According to PBEsol on r2SCAN+rVV10 geometries, a free-standing (111) slab of polar orthorhombic (Pca21) ZrO2 with 8 cation layers (polar axis c, with 1 × (OH⁻ added on the positive face and H⁺ added on the negative face) per 46 Å² cell) (remark: not checked against measurements) has a surface energy per unit area (mean of both faces, relative to the crystal and free H2O at 0 K) of 0.93 J m⁻², an energy with respect to the bulk monoclinic (P21/c) phase and isolated H2O at 0 K of 218.5 meV per cation, a polymorph energy of the bulk from which the slab was cut, measured from the monoclinic (P21/c) bulk of 52.3 meV per cation and a ΔE per surface charge pair added by H2O uptake, vs. the bare slab (negative if favorable) of -2.550 eV.

According to LDA on r2SCAN+rVV10 geometries, a free-standing (001) slab of polar orthorhombic (Pca21) HfO2 with 6 cation layers (polar axis c, with 1 × (O replaced by N on the positive face and H⁺ added on the negative face) per 26 Å² cell) (remark: not checked against measurements) has a surface energy per unit area (mean of both faces, relative to the crystal and free NH3 and H2O at 0 K) of 2.55 J m⁻², an E − E_ref (ref.: bulk monoclinic P21/c with isolated NH3 and H2O at 0 K) of 743.6 meV per cation and a polymorph energy of the bulk from which the slab was cut, measured from the monoclinic (P21/c) bulk of 48.6 meV per cation.